Calculated properties

With r2SCAN+SOC, we obtain for HfAg$_5$ (space group No. 123) (+1% biaxial strain in the (001) plane) a volume of 18.0 Å³ per atom.
Calculations on In$_3$Ga$_2$P$_3$Sb$_2$ (space group No. 160) with PBEsol yield a VRH shear modulus G of 28.27 GPa, a VRH-averaged elastic modulus E of 72.70 GPa, an elastic stiffness c11 of 96.27 GPa, an elastic stiffness c12 of 34.10 GPa, an elastic stiffness c13 of 32.46 GPa and an elastic stiffness c33 of 121.0 GPa.
Calculations on K$_2$TiRuO$_6$ (space group No. 38) with r2SCAN+SOC yield an average DOS within approximately ±0.2 eV of the Fermi level of 0.237 states/eV per atom.
Calculations on Y$_4$Se$_3$O$_4$ (space group No. 38) with PBEsol0 (remark: doubtful: the k-mesh, or the interpolation on it, may be too coarse) yield a theoretical band gap E$_g$ of 2.78 eV.